Computed values

Task: estimate the DFT-PBEsol result for TaNbRu4Ir2 in I4/mmm (in the unit cell of TaNbRu4Ni2) (remark: without LO-TO splitting).
Answer: top zone-centre optical mode 283 1/cm

Task: estimate the DFT-PBEsol result for MgHg4SeTe4 in Imm2 (at 2 GPa) (remark: without LO-TO splitting).
Answer: top zone-centre optical mode 291 1/cm

Q: What does DFT-PBEsol give for ZrSi3CGe3 in Pmm2 (remark: without LO-TO splitting)?
A: The top zone-centre optical mode is 722 1/cm.

Q: What does DFT-r2SCAN give for Al3P2As in I-4m2 (at 3 gigapascals) (remark: without LO-TO splitting)?
A: The top zone-centre optical mode is 463 1/cm.

Task: estimate the DFT-PBEsol result for NiCuAl in Imma (remark: without LO-TO splitting).
Answer: top zone-centre optical mode 567 1/cm

Task: estimate the r²SCAN+D3(BJ) result for magnesium thioaluminate (MgAl2S4) in R-3m (remark: without LO-TO splitting).
Answer: top zone-centre optical mode 601 1/cm

Q: What does DFT-r2SCAN give for HgGa4P4Se in R3m (-0.75% (0001) biaxial strain) (remark: without LO-TO splitting)?
A: The top zone-centre optical mode is 380 1/cm.

Task: estimate the GFN1-xTB (tight binding) result for InGa3P3As in R3m (-0.5% biaxial strain in the (0001) plane) (remark: without LO-TO splitting).
Answer: top zone-centre optical mode 346 1/cm

Q: What does r²SCAN+D3(BJ) give for RbSc2Cl7 in Cmmm (-3% (001) biaxial strain) (remark: without LO-TO splitting)?
A: The top zone-centre optical mode is 352 1/cm.

Q: What does PBE0 give for Fr2MoCuI6 in Fm-3m (remark: not the ground state; without LO-TO splitting)?
A: The top zone-centre optical mode is 170 1/cm.

Q: What does DFT-r2SCAN give for PdPbBr6 in R-3m (remark: without LO-TO splitting)?
A: The top zone-centre optical mode is 237 1/cm.

Task: estimate the optB88-vdW result for TiMnRhGe in F-43m (remark: without LO-TO splitting).
Answer: top zone-centre optical mode 247 1/cm